| Crystal | System | Functional | Remark | Bond length O-H [Å] | Bond length O-Ta [Å] | Bond length O-Hf [Å] | Height above the adsorbate-free surface's top heavy atom [Å] |
|---|---|---|---|---|---|---|---|
| (101)-oriented α-cristobalite SiO2 with a single-silanol surface concentration of 4.9 × 10¹⁴ cm⁻² | O atom (in Cl3H3HfO4Ta; bonded to H, Ta and Hf) of the adsorbed product of the step Ta-O-H* + HfCl4 → Ta-O-HfCl3* + HCl (earlier: TaCl5 binds at O-H and loses Cl as HCl, then H2O replaces the grafted group's Cl with OH, releasing HCl (four times)), surface concentration Γ = 0.61 nm⁻² | r2SCAN+rVV10 | the product may have lower forms | 0.96 | 2.09 | 2.15 | 2.8 |